{"compound": "C at the Σ5 symmetric tilt grain boundary with [001] tilt axis and (310) GB plane in bcc W", "system": "preferred segregation site, areal solute density 1/0.79 nm⁻²", "method": "r2SCAN meta-GGA", "d_min(C-W) at the C solute [Å]": 2.24, "atoms-in-molecules (AIM) charge of the C solute atom [e]": -1.60, "Voronoi volume VV of solute C [Å³]": 10.7}
{"compound": "GaHCl⁺ + H + 2e⁻ channel in electron ionization of gaseous GaH₂Cl", "method": "CCSD(T)//ωB97X-D3(BJ)", "remark": "not checked against measurements", "thermodynamic threshold energy at 0 K [eV]": 10.88}
{"compound": "an extra Bi atom in hydrogenated amorphous silicon carbonitride (SiCN:H) with 39% H", "system": "charge 0, mean over cells' lowest sites", "method": "r2SCAN meta-GGA", "remark": "not checked against measurements; the glass is a bond-switching model; the glass settled further in some cells", "dissolution energy relative to bulk Bi [eV]": 1.67, "solution energy referenced to the isolated Bi atom [eV]": -0.61}
{"compound": "one hafnium atom incorporated on the tungsten sublattice of tetragonal WSi₂ at 3.1 Å below the silicon-terminated (112) face", "method": "BEEF-vdW on rescaled rev-vdW-DF2 geometries", "remark": "the same calculation in rev-vdW-DF2 missed its lab check on pure metals", "substitution energy of Hf for W relative to bulk Hf and bulk W [eV]": 0.13, "ΔE_seg (this site minus the equivalent site at 5.1 Å depth) [eV]": -0.27}
{"compound": "Gd-substituted polar orthorhombic ZrO₂ with Gd on 18.8% of cation sites and 4.69% of the O sites vacant to compensate it", "system": "fully relaxed, one Zr₂₆Gd₆O₆₁ special quasirandom structure (SQS), single-domain, x_1 along the long axis and x_3 along P, with P referenced to fluorite", "method": "DFT-LDA", "remark": "not checked against measurements; the polar phase is strongly distorted; a more distorted form of the stress-free polar phase is lower; linear only in small strains", "e31 piezoelectric coefficient [C/m²]": 2.62, "e32 piezoelectric coefficient [C/m²]": 0.25, "e15 piezoelectric coefficient [C/m²]": 0.29, "e24 piezoelectric coefficient [C/m²]": 0.94}
{"compound": "amorphous SiO2 with 4.1 OH per nm²", "system": "etch step (*O)3Si(OH) + HF(g) → (*O)3SiF + H2O(g) (HF replacing OH), at a site where one Si atom starts bonded to O at 1.59, O at 1.61, O at 1.64, O at 1.65 Å, 1.45 nm² cell", "method": "RPBE//r2SCAN+rVV10", "remark": "not checked against measurements; one patch of a glass that a learned potential made; one site of one small amorphous model; the surface is metastable, as it has a lower form", "E_ads before reaction (negative = bound) [eV]": -0.43, "energy of the separated products relative to the separated reactants [eV]": -0.15, "reaction energy from the separated reactants to the separated products, at the best site found [eV]": -0.33, "ΔE from separated reactants to adsorbed products, prior to desorption [eV]": -0.44, "E_des(product) [eV]": 0.29}
{"compound": "InAs (F-43m) with 6.25% of the In atoms replaced by Tl (1.1×10²¹ cm⁻³)", "system": "charge-neutral periodic doping, cell fixed to the undoped r2SCAN+rVV10 lattice, dopant site symmetry -43m", "method": "r2SCAN meta-GGA", "remark": "not checked against measurements", "average first-shell distance around thallium [Å]": 2.681, "distance of Tl from the ideal lattice position [Å]": 0.00, "mean nearest-neighbour distance at the substitution site in the pristine host [Å]": 2.634}
{"compound": "[12̄10] symmetric tilt grain boundary with (101̄2) boundary plane in hcp Hf", "method": "DFT (PBEsol)", "remark": "not checked against measurements", "work of separation of the interface [J m-2]": 3.78}
{"compound": "wurtzite ZnO", "space_group": "P63mc", "system": "Ge on Zn's site, charge +2, no free-carrier scattering, 1e20 defects/cm³, averaged over directions", "method": "HSE06 (partly with r2SCAN force constants) + T-matrix and Boltzmann transport", "remark": "the same calculation in r2SCAN missed its lab check on dopants that give free carriers; the defect's scattering is probably a little low", "κ_lat at 300 K with the defect modeled as a pure force-constant perturbation [W/m·K]": 41.9}
{"compound": "reaction Al(Me-amd)I2* → AlI2* + Me-amd* on Al-terminated θ-CuAl2(001)", "system": "Me-amd: N,N'-dimethylacetamidinate", "method": "rev-vdW-DF2", "remark": "this method missed its lab check; only an estimate, as no saddle converged", "ETS − EIS, with the adsorbed reactant as initial state [eV]": 0.42, "apparent activation barrier, referenced to the gas-phase reactant [eV]": -1.69}
{"compound": "a-InZnO (In:Zn = 2:1)", "system": "O atom (neighbours Zn at 1.95 Å (which has 4 O), In at 2.10 Å (6 O), In at 2.14 Å (6 O); H at 2.27 Å; 2.27 Å from the defect) at interstitial H (charge 0; as H on metal; nearest metals Zn at 1.8 Å, Zn at 1.9 Å, Zn at 2.4 Å, In at 2.6 Å and In at 2.9 Å)", "method": "HSE06 on r2SCAN geometries", "remark": "a learned potential made the glass; the structure isn't a minimum in HSE06; this form is never the stable one in HSE06", "isotropic component of the ¹⁷O hyperfine tensor [MHz]": -32.0, "¹⁷O hyperfine principal value (smallest in magnitude) [MHz]": -1.0, "¹⁷O HFC tensor principal value of intermediate magnitude [MHz]": -2.0, "¹⁷O HFC tensor principal value of greatest magnitude [MHz]": -94.0}
{"compound": "bare Rh(111) slab", "system": "O atom (in C4MoO4; bonded to C; O-C 1.14 Å; one of 2 alike) of reacted Mo(CO)6 (split into C4MoO4 (on Rh) and 2 × CO (on Rh)), adsorbed at a surface density of 1.01 × 10¹⁴ per cm²", "method": "r2SCAN ΔSCF on r2SCAN+rVV10 geometries", "remark": "not checked against measurements; other products may be lower; a charge-transfer final state, so the main line may lie higher", "O 1s XPS chemical shift (work function of the adsorbate-free surface added) from O bound to C in gas-phase molybdenum hexacarbonyl [eV]": -3.08, "final-state (screening) part of the O 1s shift (relative to O bonded to C in gaseous hexacarbonylmolybdenum, after adding the adsorbate-free surface's work function) [eV]": -2.44}
{"compound": "O-site F in amorphous Ga-Zn mixed oxide ([Ga]:[Zn] = 5:1)", "system": "O site originally coordinated by three Ga at 1.83, 1.84 and 1.92 Å, Fermi level at the CBM, relative to ½F₂ and ½O₂", "method": "DD-PBE0", "remark": "a learned potential made the glass; not checked against measurements; one site in one model", "defect formation energy E^f[X^q] for q = +1 [eV]": 1.55}
{"compound": "CH₂COH(ads) → CH₂CO(ads) + H(ads) on the Ir(111) surface", "method": "harmonic transition-state theory on optB88-vdW//rev-vdW-DF2", "remark": "the same calculation in rev-vdW-DF2 missed its lab check on barriers", "log10 of the rate constant of the forward reaction in s⁻¹ at 200 °C": 8.1, "log10 of the rate constant of the forward reaction in s⁻¹ at 300 °C": 8.9, "log10 of the rate constant of the forward reaction in s⁻¹ at 400 °C": 9.5, "log10 of the reverse rate constant in s⁻¹ at 300 °C, per site at unit coverages": 7.9}
{"compound": "WCl₅ precursor or reactant on an unpassivated monoclinic ZrO₂(1̄11) surface", "system": "non-dissociative adsorption, θ = 0.75 nm⁻²", "method": "r2SCAN+rVV10", "remark": "not checked against measurements; at best metastable, as a reacted form is lower in r2SCAN+rVV10", "adsorption energy, negative when adsorption is favourable [eV]": -3.68}
{"compound": "an isolated pair of neutral Li and V atoms", "system": "lowest electronic state found, relative to the separate atoms", "method": "scalar-relativistic LDA", "remark": "not checked against measurements", "interaction potential at an internuclear distance of 0.07 Å [eV]": 8778.5, "interaction potential at an internuclear distance of 0.1 Å [eV]": 5195.3, "interaction potential at an internuclear distance of 0.125 Å [eV]": 3662.8, "interaction potential at an internuclear distance of 0.15 Å [eV]": 2717.5, "interaction potential at an internuclear distance of 0.2 Å [eV]": 1634.7, "interaction potential at an internuclear distance of 0.25 Å [eV]": 1044.3}